When the aqueous cleavage of the Ge-H bond of GeH(GeH3)2-H (a cluster model of germanium) by F⁻ (no further explicit waters, etchant at 1 mol/L, direct path with no adduct) is calculated with r²SCAN-D4/SMD//B3LYP-D4 (remark: this method missed its lab check; with so few waters the separated reactants lie too high, so the etchant seems too reactive), the free energy of the pre-reaction complex with respect to the isolated reactants at 25 °C is 14.1 kJ mol⁻¹ and the G_rel of the product complex (25 °C, reference: infinitely separated reactants) is 110.8 kJ mol⁻¹.
We ran r²SCAN+rVV10 on a slab model of the orthorhombic Pca21 Hf₀.₅Zr₀.₅O₂ (111) surface (free-standing, 3 cation layers) (polarization along the c axis, alternating Hf/Zr layers, coverage of 4 H₂O per 45 Å² on each surface) (remark: not checked against measurements; includes the effect of the field from its faces' net charge) and found that its half the slab's total excess 2D stress along the 7.14 Å lattice vector (tensile positive) is -0.82 N/m, its half the slab's total excess 2D stress perpendicular to the 7.14 Å lattice vector (tensile positive) is 0.00 N/m and its magnitude of the excess stress σxy per face (x along the 7.14 Å cell edge) is 0.29 N/m.
We ran ωB97M-V//ωB97X-D3(BJ) on the gas-phase dissociative electron attachment e⁻ + AlMe(OMe)2 → AlMe(OMe) + OCH3⁻ (remark: not checked against measurements) and found that its thermochemical reaction threshold ΔE(0 K) is 3.49 eV.
We ran r²SCAN ΔSCF on an O atom (bonded to 3 Hf at 2.04 to 2.33 Å and 1 W at 2.06 Å; 2.1 Å into the monoclinic HfO2(010) from the electrode's outer plane) in a stack of monoclinic HfO2(010) between W(110) electrodes (remark: atoms' shifts narrowly missed their lab check; one small model of the interface; the shift's zero is unsure by a few tenths of an eV) and found that its core-level shift (CLS) of O 1s from its mean binding energy in (010)-oriented monoclinic HfO₂ between 3 and 5.5 Å from the metal is -0.21 eV.
We ran r²SCAN-D4//ωB97X-D3(BJ) on the gas-phase dissociation Cr(acac)2 → Cr(acac) + acac (acac: acetylacetonato) (remark: not checked against measurements) and found that its bond dissociation energy at 0 K is 5.42 eV.
We ran LDA on wurtzite ZnO with Sr on 25% of the cation sites (stress-free, one quasi-random Zn36Sr12O48 cell) (remark: not checked against measurements) and found that its electromechanical coupling coefficient k_t² is 12.0 %.
We ran r²SCAN+rVV10 on the etch step (*N)2(*NH)SiF + HF(g) + H2O(g) → (*N)2SiF2···*NH2 + H2O(g) (HF adding across the Si-N back bond (to *NH), with H2O as the proton's relay) on β-Si3N4(0001) with 6.0 OH and 6.0 NH per nm² (1.50 nm² cell) (remark: the surface is metastable, as it has a lower form) and found that its Si-F distance at the transition state (a bond that the reaction forms) is 1.75 Å, its O-H distance at the transition state (a bond that the reaction forms) is 0.99 Å, its N-H distance at the transition state (a bond that the reaction forms) is 1.48 Å, its scissile F–H bond length in the transition structure is 1.74 Å, its scissile O–H bond length in the transition structure is 1.13 Å and its ν_imag(TS) (lower bound) is 488 cm-1.
We ran RPA@PBEsol//r²SCAN+rVV10 on the HfCl₄ adsorption complex on Si₀.₅Ge₀.₅(100)-(2x1) at an hydrogen coverage of one atom per dimer atom (not dissociated, surface concentration 0.82E14 cm-2) (remark: not checked against measurements; one random arrangement of the alloy) and found that its adsorption energy (negative if bound) is -0.45 eV.
When an isolated pair of neutral Na and Hg atoms (lowest electronic state found, positive if the Hg end is positive) is calculated with scalar-relativistic r²SCAN, the net electric dipole at a pair distance of 0.6 Å is -0.54 D, the net electric dipole at a pair distance of 0.7 Å is -0.89 D, the net electric dipole at a pair distance of 0.8 Å is 1.98 D, the net electric dipole at a pair distance of 0.9 Å is 0.46 D, the net electric dipole at a pair distance of 1 Å is -4.38 D and the net electric dipole at a pair distance of 1.1 Å is -3.42 D.
When the gas-phase reaction [LiI]2 → 2 LiI is calculated with a collision-limit estimate on CCSD(T)//PBE0-D3(BJ) (remark: not checked against measurements), the log10 of an upper bound on the high-pressure rate constant in s⁻¹ at 200 °C is -4.5, the log10 of an upper bound on the high-pressure rate constant in s⁻¹ at 300 °C is -0.9 and the log10 of an upper bound on the high-pressure rate constant in s⁻¹ at 400 °C is 1.6.
When a free-standing (001) film of 6 cation layers cut from anatase (I41/amd) TiO2 (in-plane lattice relaxed, with areas as cut, bare) is calculated with HSE06 on r²SCAN+rVV10 geometries (remark: this method missed its lab check; the k-mesh can miss a band edge), the IP (bulk VBM, average of both sides) is 8.18 eV.
We ran rev-vdW-DF2 on ring cleavage of surface-bound cyclo[CCCH₂CHCHCHCHCH] to give the open-chain species CH₂CHCHCHCHCHCC* on Cu(111) (remark: not checked against measurements) and found that its reaction energy with each species adsorbed separately is 0.15 eV.